Heusler SnMnRh<sub>2</sub> (Fm-3m, no. 225), (110) face, SnMnRh2 termination above SnMnRh2 by r2SCAN → tensile surface stress τ averaged over in-plane directions 3.1 N/m
ReOF<sub>4</sub> (C2/c, no. 15), (100) face, a half layer of F termination above F, 2 F, Re, OF, Re and OF by r²SCAN+rVV10 → tensile surface stress τ averaged over in-plane directions 0.0 N/m